An O atom (bonded to 2 In and 1 Zn; 3.01 Å from the defect) at interstitial H (charge -1; as H on metal; nearest metals Zn at 1.6 Å, Zn at 1.7 Å, In at 3.3 Å, Zn at 3.4 Å and Zn at 3.4 Å) in InGaZnO4 (amorphous, low density, 5.24 g/cm³) was studied in HSE06 on r2SCAN geometries (remark: such values missed their lab check; a learned potential made the glass; usually not the lowest form at this charge), where its ¹⁷O quadrupole coupling C_Q (eQV_zz/h) equals 5.05 MHz.